DFT results

## bare Ru(0001), reaction Ru(chd)(CO)3 → Ru(chd)(CO)2* + CO* (Ru(chd)(CO)3 = tricarbonyl(1,3-cyclohexadiene)ruthenium), 1.01 nm² cell
r2SCAN+rVV10 results
remark: not checked against measurements
energy change from isolated reactants to adsorbed products, surface annealed: -4.79 eV

## cluster of 5 Cu atoms on α-cristobalite SiO₂(101) terminated by 2.4 OSi(CH3)3 and 2.4 OH groups per square nanometer, unreacted adsorbed state
DFT-PBEsol results
remark: the same calculation in r2SCAN+rVV10 missed its lab check; may include a change of the surface itself; an atom lies within the surface; the flat form isn't level
energy of the heaped or upright form less the flat-lying form: -1.20 eV

## gas-phase dissociative ionization e⁻ + InMe2 → InMe + CH3⁺ + 2 e⁻
CCSD(T)//ωB97X-D3(BJ) results
remark: not checked against measurements
thermochemical reaction threshold ΔE(0 K): 10.83 eV

## gaseous WO2I, name: iododioxotungsten
ωB97M-V//ωB97X-D3(BJ) results
remark: not checked against measurements; probably a little low, as the bonds to iodine come out too short
vertical EA: 2.45 eV

## Hf₀.₅Zr₀.₅O₂ (polar orthorhombic Pca2₁) doped with Gd on 6.25% of the cation sublattice and charge-balanced by vacancies on 1.56% of O sites, (001) film, +1% biaxial strain, Hf₁₅Zr₁₅Gd₂O₆₃ SQS cell, homogeneous polarization switching via the tetragonal phase
HSE06 on r2SCAN+rVV10 geometries results
remark: not checked against measurements; the tetragonal structure is no minimum here, so the path may pass by others
ferroelectric switching barrier: 52.1 meV per formula unit

## decomposition of adsorbed CCH₂CH₂CCCH₂CHC to adsorbed CCH₂CH₂C and adsorbed CCH₂CHC on the Ir(211) surface
optB88-vdW//rev-vdW-DF2 results
remark: the same calculation in rev-vdW-DF2 missed its lab check
ETS − EIS, with the adsorbed reactant as initial state: 1.46 eV

## amorphous In-Ga-Zn-O (In:Ga:Zn = 5:1:6), O atom (neighbours In at 2.09 Å (which has 4 O), In at 2.15 Å (5 O), In at 2.21 Å (5 O), In at 2.44 Å (6 O); 1.77 Å from the defect) at an O vacancy (charge +2; the missing O was bonded to 4 In; nearest metals In at 1.7 Å, In at 2.1 Å, In at 2.3 Å, In at 2.5 Å and Zn at 3.2 Å)
HSE06 on r2SCAN geometries results
remark: such values missed their lab check; a learned potential made the glass; includes a lasting rearrangement of the glass
¹⁷O quadrupolar coupling constant C_Q: -3.11 MHz
quadrupole asymmetry parameter η: 0.86

## one Mn atom on free-standing monolayer 1H-NbS2 with two S vacancies, one in each face and as close as they can be, at the transition state for passing through
rev-vdW-DF2 results
vertical distance from the sheet midplane: 0.02 angstrom
atoms-in-molecules (AIM) charge on Mn: -0.08 e
site-projected moment of Mn (Hirshfeld scheme): 1.89 μ_B
total spin magnetic moment: 2.07 μ_B
shortest Mn-Nb distance: 2.22 angstrom
shortest Mn-S distance: 2.50 angstrom

## amorphous ternary oxide containing indium and gallium in a mole ratio of 1 to 5, Ga atom (bonded to 4 O; to 5 O without the defect; 3.27 Å from the defect) at an O vacancy (charge +2; the missing O was bonded to 1 In and 3 Ga; nearest metals In at 2.0 Å, Ga at 2.2 Å, Ga at 2.4 Å, Ga at 2.8 Å and Ga at 3.3 Å)
LAK on r2SCAN geometries results
remark: such values missed their lab check; a learned potential made the glass; includes a lasting rearrangement of the glass
NQCC C_Q for Ga-71: -21.6 MHz

## amorphous In-Ga-Zn-O (In:Ga:Zn = 2:1:3), O atom (bonded to 3 In and 1 Zn; 2.80 Å from the defect) at an O vacancy holding one H (charge +1; as H on metal; the missing O was bonded to 2 In and 1 Zn; nearest metals Zn at 1.8 Å, In at 2.0 Å, In at 2.3 Å, In at 3.3 Å and Zn at 3.5 Å)
DFT-r2SCAN results
remark: such values missed their lab check; a learned potential made the glass
¹⁷O quadrupolar coupling constant C_Q: 1.82 MHz
quadrupole asymmetry parameter η: 0.52

## the gas-phase dissociative electron attachment e⁻ + ZrCp2Me2 → ZrCpMe2 + Cp⁻
B2GP-PLYP-D3(BJ)//ωB97X-D3(BJ) results
remark: not checked against measurements
thermochemical reaction threshold ΔE(0 K): 2.72 eV

## CCHCHCCHC adsorbed on N-precovered Rh(111) with 4.0 N atoms per nm², supercell area of 1.01 nm²
RPBE//rev-vdW-DF2 results
remark: the same calculation in rev-vdW-DF2 missed its lab check on clean surfaces; the layer rearranges into a higher form than its reference, and a lower one may exist
formation energy referenced to gas-phase CH₄ and H₂: 9.22 eV
change in adsorption energy relative to the clean surface (positive = weaker binding): 0.89 eV